CaRh2O4 (calcium rhodium oxide) (space group Pnma) by r2SCAN => heat of formation -1.66 eV per atom
TiTa2C2 (titanium tantalum carbide) (space group R-3m) by r2SCAN => heat of formation -0.85 eV per atom